Calculations on CdVF6 (Fm-3m) (spins alternating (001) planes) with HSE06 yield a magnetic moment of 0.00 μB per atom.

With rVV10, we obtain for ZrTeSe (P-3m1) (on the lattice of PdTeSe) a bulk modulus of 85 GPa.